Calculated properties

r2SCAN gives cubic ScCu₂Zn in Fm-3m a cell volume per atom of 14.5 Å3/atom.